First-principles data

With Stillinger-Weber (force field), we obtain for Cd2Hg2ZnTe5 (R3m) an arithmetic mean of the Voigt and Reuss shear moduli of 17.45 GPa, an isotropic Young's modulus in the Voigt–Reuss–Hill (VRH) scheme of 46.34 GPa, an elastic stiffness coefficient c11 of 73.02 GPa, an elastic stiffness coefficient c12 of 33.96 GPa, an elastic stiffness coefficient c13 of 30.13 GPa and an elastic stiffness coefficient c33 of 70.15 GPa.
Calculations on zinc-blende Si0.5Ge0.5 (#216) with GFN1-xTB (tight binding) yield an arithmetic mean of the Voigt and Reuss shear moduli of 39.07 GPa, an isotropic Young's modulus in the Voigt–Reuss–Hill (VRH) scheme of 100.1 GPa, a mixing energy relative to Ge and Si in the Fd-3m structure of -50.40 meV per atom, a Poisson's ratio (Hill) of 0.281, a longitudinal wave speed cL in a polycrystal of 5.962 km s⁻¹ and an isotropic aggregate VS of 3.288 km s⁻¹.
Calculations on Hg2ZnS2Se (#156) with Stillinger-Weber (force field) yield an arithmetic mean of the Voigt and Reuss shear moduli of 25.69 GPa, an isotropic Young's modulus in the Voigt–Reuss–Hill (VRH) scheme of 68.63 GPa, an elastic stiffness coefficient c11 of 105.5 GPa, an elastic stiffness coefficient c12 of 52.97 GPa, an elastic stiffness coefficient c13 of 48.98 GPa and an elastic stiffness coefficient c33 of 113.7 GPa.
Calculations on Ni2Al5 (R-3m) with MACE-MPA-0 (machine-learned potential) yield an arithmetic mean of the Voigt and Reuss shear moduli of 36.97 GPa, an isotropic Young's modulus in the Voigt–Reuss–Hill (VRH) scheme of 98.52 GPa, an elastic stiffness coefficient c11 of 125.4 GPa, an elastic stiffness coefficient c12 of 75.97 GPa, an elastic stiffness coefficient c13 of 70.42 GPa and an elastic stiffness coefficient c33 of 219.1 GPa.